DFT results

Li$_5$TlO$_4$ (P4$_2$/nmc)
functional: r2SCAN meta-GGA
electron density-of-states effective mass: 0.55 m₀
N$_c$ at 300 K: 1e+19 cm⁻³
energy of the next conduction band above the lowest one: 0.52 eV
hole effective mass m$_p$*: 4.5 m₀
m$_h$* (DOS): 4.3 m₀
effective valence band density of states (300 K): 2.2e+20 cm⁻³

Fr$_2$MnCl$_4$ (I4/mmm)
functional: r2SCAN+U+rVV10
electron density-of-states effective mass: 0.38 m₀
N$_c$ at 300 K: 5.8e+18 cm⁻³
spacing of the two lowest conduction bands in the spin channel of the CBM: 0.22 eV
hole effective mass m$_p$*: 10 m₀
m$_h$* (DOS): 8.3 m₀
effective valence band density of states (300 K): 6e+20 cm⁻³

K$_3$NpSb$_2$Se$_6$ (C2/m)
functional: r2SCAN+rVV10
electron density-of-states effective mass: 1.1 m₀
N$_c$ at 300 K: 3.1e+19 cm⁻³
spacing of the two lowest conduction bands in the spin channel of the CBM: 0.30 eV
hole effective mass m$_p$*: 36 m₀
m$_h$* (DOS): 12 m₀
effective valence band density of states (300 K): 1e+21 cm⁻³

Co$_2$Nb$_2$O$_7$ (C2/m)
functional: r2SCAN+U
electron density-of-states effective mass: 3.8 m₀
N$_c$ at 300 K: 1.8e+20 cm⁻³
spacing of the two lowest conduction bands in the spin channel of the CBM: 0.06 eV
hole effective mass m$_p$*: 6.8 m₀
m$_h$* (DOS): 7.4 m₀
effective valence band density of states (300 K): 5.1e+20 cm⁻³

TlCeCoF6 (P-31c)
functional: r2SCAN+U
electron density-of-states effective mass: 25 m₀
N$_c$ at 300 K: 3.2e+21 cm⁻³
spacing of the two lowest conduction bands in the spin channel of the CBM: 0.00 eV
energy separation to the opposite-spin conduction band minimum: 0.13 eV
m$_h$* (DOS): 34 m₀
effective valence band density of states (300 K): 5.1e+21 cm⁻³

RaSrTa$_2$O$_7$ (Immm)
functional: r2SCAN meta-GGA
electron density-of-states effective mass: 1.2 m₀
N$_c$ at 300 K: 3.5e+19 cm⁻³
energy of the next conduction band above the lowest one: 0.10 eV
hole effective mass m$_p$*: 2.6 m₀
m$_h$* (DOS): 5.2 m₀
effective valence band density of states (300 K): 3e+20 cm⁻³

Bi(BF4)3 (P63/m)
functional: r2SCAN meta-GGA
electron density-of-states effective mass: 4.3 m₀
N$_c$ at 300 K: 2.3e+20 cm⁻³
energy of the next conduction band above the lowest one: 0.00 eV
hole effective mass m$_p$*: 12 m₀
m$_h$* (DOS): 21 m₀
effective valence band density of states (300 K): 2.5e+21 cm⁻³

AgV3O8 (C2/m)
functional: r2SCAN meta-GGA
electron density-of-states effective mass: 2.6 m₀
N$_c$ at 300 K: 1e+20 cm⁻³
energy of the next conduction band above the lowest one: 0.36 eV
hole effective mass m$_p$*: 1.9 m₀
m$_h$* (DOS): 6.4 m₀
effective valence band density of states (300 K): 4.1e+20 cm⁻³